Calculated properties

Compound; Symmetry; System; Method; Remark; Result
C6 Ti1 Zr5; P1̄; C-site Cl (next to 6 Zr), 1 of 18 replaced; r2SCAN meta-GGA; -; density of states within about 0.4 eV of the Fermi energy 0.173 states/eV per atom
Pt2 Se10 Sn2 Ti1; C2/m; atomically thin sheet, thickness of 2 layers; HSE06+D3(BJ); -; calculated minimum vertical band gap 1.139 eV
Cl8 Hf1 Zr1; P2; -; rev-vdW-DF2; doubtful; harmonic mean of the directional hole effective masses 1.820 m0
La4PtPd3; Pmm2; In substituting for Pd (site 2 of 3), 8.33% In; DFT (PBEsol); -; density of states within about 0.4 eV of the Fermi energy 0.775 states/eV per atom
As6 B4 Ga1 In1; Cm; -; SCAN+rVV10; doubtful: it includes the strain energy of another functional's geometry; heat of formation 0.0 eV/atom
Ge3 Pu1; Pm3̄m; (111) facet, 7.2 Å thick film; PBEsol+D3(BJ); not the ground state; "density of states within about 0.2 eV of the Fermi energy 1.875 states/eV per atom; spin polarization P close to the Fermi level 74.24 %; largest single-site spin moment (m_max) 4.760 μB"
Ga1 Mn1 Rh2; Fm3̄m; (110) facet, 4.2 Å thick film; DFT-LDA; doubtful: it includes the strain energy of another functional's geometry; γ_surf 2.5 J m⁻²
LaPdGeP; P4/nmm; (100) surface, 6.2 Å film; r2SCAN meta-GGA; -; "mean distance to the closest neighbouring atom 2.462 Å; height difference between the highest and lowest nuclei in the film 4.563 Å; shortest interatomic contact 2.273 Å"